According to DFT (r2SCAN), SrCaMoO5 [No. 19] has a mass density of 4.45 g cm⁻³, an energy relative to competing phases of 17 meV atom⁻¹ and an atomisation energy per atom of 5.83 eV atom⁻¹.
At the DFT (r2SCAN) level, Mn3N [No. 182] shows an E_form of -0.3 eV atom⁻¹. In experiments on Mn3N (phase not stated), the formation enthalpy is -31.2 kcal/mol (298 K).
According to HSEsol, NaBaInP2 [No. 119] has a calculated smallest direct gap of 0.95 eV and a mass density of 4.59 g cm⁻³.
According to r2SCAN+U, Lu4Cu4Mn3FeSc4O20 [No. 1] has a mass density of 6.18 g cm⁻³ and an energy relative to competing phases of 22 meV atom⁻¹.